First-principles data

We ran r²SCAN on titanite-type CaSi2O5 (C2/c) and found that its O rms displacement from equilibrium along a, ⟨u_a²⟩^(1/2), at 298 K is 0.070 Å, its O rms displacement from equilibrium along b, ⟨u_b²⟩^(1/2), at 298 K is 0.064 Å and its root-mean-square displacement of oxygen along the c axis at 298 K is 0.071 Å.

We ran r²SCAN on Sc2CuAl3 (R-3m) and found that its root-mean-square displacement of scandium along the c axis at 298 K is 0.073 Å, its Sc RMS displacement ⊥ c at 298 K is 0.079 Å, its root-mean-square displacement of copper along the c axis at 298 K is 0.072 Å, its Cu RMS displacement ⊥ c at 298 K is 0.097 Å, its root-mean-square displacement of aluminum along the c axis at 298 K is 0.084 Å and its Al RMS displacement ⊥ c at 298 K is 0.073 Å.

We ran r²SCAN on La4N2S3 (Pnnm) and found that its La rms displacement from equilibrium along a, ⟨u_a²⟩^(1/2), at 298 K is 0.097 Å, its La rms displacement from equilibrium along b, ⟨u_b²⟩^(1/2), at 298 K is 0.077 Å, its root-mean-square displacement of lanthanum along the c axis at 298 K is 0.074 Å, its N rms displacement from equilibrium along a, ⟨u_a²⟩^(1/2), at 298 K is 0.100 Å, its N rms displacement from equilibrium along b, ⟨u_b²⟩^(1/2), at 298 K is 0.085 Å and its root-mean-square displacement of nitrogen along the c axis at 298 K is 0.090 Å.

When Li2CdZrF8 (I-4) is calculated with r²SCAN, the root-mean-square displacement of fluorine along the c axis at 298 K is 0.109 Å and the F RMS displacement ⊥ c at 298 K is 0.113 Å.

We ran r²SCAN on alpha-gallium oxide (R-3c) and found that its root-mean-square displacement of gallium along the c axis at 298 K is 0.063 Å, its Ga RMS displacement ⊥ c at 298 K is 0.058 Å, its root-mean-square displacement of oxygen along the c axis at 298 K is 0.069 Å and its O RMS displacement ⊥ c at 298 K is 0.063 Å.

We ran r²SCAN on ErMoO4F (P2_1/c) and found that its O rms displacement from equilibrium along a, ⟨u_a²⟩^(1/2), at 298 K is 0.104 Å, its O rms displacement from equilibrium along b, ⟨u_b²⟩^(1/2), at 298 K is 0.101 Å, its root-mean-square displacement of oxygen along the c axis at 298 K is 0.101 Å, its F rms displacement from equilibrium along a, ⟨u_a²⟩^(1/2), at 298 K is 0.105 Å, its F rms displacement from equilibrium along b, ⟨u_b²⟩^(1/2), at 298 K is 0.097 Å and its root-mean-square displacement of fluorine along the c axis at 298 K is 0.092 Å.

When mullite-type NdMn2O5 is calculated with r2SCAN+U, the O rms displacement from equilibrium along a, ⟨u_a²⟩^(1/2), at 298 K is 0.078 Å, the O rms displacement from equilibrium along b, ⟨u_b²⟩^(1/2), at 298 K is 0.070 Å and the root-mean-square displacement of oxygen along the c axis at 298 K is 0.066 Å.

We ran r²SCAN on Cu3NbSe2S2 (Cmm2) and found that its Cu rms displacement from equilibrium along a, ⟨u_a²⟩^(1/2), at 298 K is 0.117 Å, its Cu rms displacement from equilibrium along b, ⟨u_b²⟩^(1/2), at 298 K is 0.122 Å, its root-mean-square displacement of copper along the c axis at 298 K is 0.120 Å, its Nb rms displacement from equilibrium along a, ⟨u_a²⟩^(1/2), at 298 K is 0.077 Å, its Nb rms displacement from equilibrium along b, ⟨u_b²⟩^(1/2), at 298 K is 0.079 Å and its root-mean-square displacement of niobium along the c axis at 298 K is 0.079 Å.

When BaGd2Te4 (Pnma) is calculated with r2SCAN+rVV10, the Te rms displacement from equilibrium along a, ⟨u_a²⟩^(1/2), at 298 K is 0.108 Å, the Te rms displacement from equilibrium along b, ⟨u_b²⟩^(1/2), at 298 K is 0.101 Å and the root-mean-square displacement of tellurium along the c axis at 298 K is 0.108 Å.

We ran r2SCAN+rVV10 on ordered Cd0.5Zn0.5Te0.5Se0.5 (I2_12_12_1) and found that its Te rms displacement from equilibrium along a, ⟨u_a²⟩^(1/2), at 298 K is 0.116 Å, its Te rms displacement from equilibrium along b, ⟨u_b²⟩^(1/2), at 298 K is 0.116 Å, its root-mean-square displacement of tellurium along the c axis at 298 K is 0.114 Å, its Se rms displacement from equilibrium along a, ⟨u_a²⟩^(1/2), at 298 K is 0.113 Å, its Se rms displacement from equilibrium along b, ⟨u_b²⟩^(1/2), at 298 K is 0.113 Å and its root-mean-square displacement of selenium along the c axis at 298 K is 0.118 Å.

We ran r²SCAN on barium chlorovanadate (Ba5V3O12Cl) (P6_3/m) and found that its root-mean-square displacement of chlorine along the c axis at 298 K is 0.128 Å and its Cl RMS displacement ⊥ c at 298 K is 0.117 Å.

When CrV4S8 (P6_3/mmc) is calculated with r²SCAN, the root-mean-square displacement of chromium along the c axis at 298 K is 0.063 Å, the Cr RMS displacement ⊥ c at 298 K is 0.072 Å, the root-mean-square displacement of vanadium along the c axis at 298 K is 0.070 Å, the V RMS displacement ⊥ c at 298 K is 0.064 Å, the root-mean-square displacement of sulfur along the c axis at 298 K is 0.074 Å and the S RMS displacement ⊥ c at 298 K is 0.072 Å.

When K2Cu2GeS4 (P2/c) is calculated with r²SCAN, the Ge rms displacement from equilibrium along a, ⟨u_a²⟩^(1/2), at 298 K is 0.100 Å, the Ge rms displacement from equilibrium along b, ⟨u_b²⟩^(1/2), at 298 K is 0.104 Å, the root-mean-square displacement of germanium along the c axis at 298 K is 0.101 Å, the S rms displacement from equilibrium along a, ⟨u_a²⟩^(1/2), at 298 K is 0.115 Å, the S rms displacement from equilibrium along b, ⟨u_b²⟩^(1/2), at 298 K is 0.114 Å and the root-mean-square displacement of sulfur along the c axis at 298 K is 0.117 Å.

When BaSnF4 (P4/nmm) is calculated with r2SCAN+rVV10, the root-mean-square displacement of barium along the c axis at 298 K is 0.116 Å, the Ba RMS displacement ⊥ c at 298 K is 0.107 Å, the root-mean-square displacement of tin along the c axis at 298 K is 0.110 Å, the Sn RMS displacement ⊥ c at 298 K is 0.098 Å, the root-mean-square displacement of fluorine along the c axis at 298 K is 0.155 Å and the F RMS displacement ⊥ c at 298 K is 0.145 Å.

When LiScS2 (R-3m) is calculated with r²SCAN, the root-mean-square displacement of lithium along the c axis at 298 K is 0.154 Å, the Li RMS displacement ⊥ c at 298 K is 0.168 Å, the root-mean-square displacement of scandium along the c axis at 298 K is 0.096 Å, the Sc RMS displacement ⊥ c at 298 K is 0.079 Å, the root-mean-square displacement of sulfur along the c axis at 298 K is 0.087 Å and the S RMS displacement ⊥ c at 298 K is 0.083 Å.

When LiGeNbO5 (Pnma) is calculated with r²SCAN, the Nb rms displacement from equilibrium along a, ⟨u_a²⟩^(1/2), at 298 K is 0.066 Å, the Nb rms displacement from equilibrium along b, ⟨u_b²⟩^(1/2), at 298 K is 0.064 Å, the root-mean-square displacement of niobium along the c axis at 298 K is 0.069 Å, the O rms displacement from equilibrium along a, ⟨u_a²⟩^(1/2), at 298 K is 0.099 Å, the O rms displacement from equilibrium along b, ⟨u_b²⟩^(1/2), at 298 K is 0.101 Å and the root-mean-square displacement of oxygen along the c axis at 298 K is 0.090 Å.